First-principles data

Calculations on CF over Ir(111) partly covered by a (2×2) O adlayer of one-quarter monolayer in fcc threefold hollows (coverage 0.98 per nm², intact) with rev-vdW-DF2 (remark: at best metastable, as a reacted form is lower in r2SCAN+rVV10; a bond of the surface opens) yield a d_min(C_ads-Ir_surf) of 1.97 Å.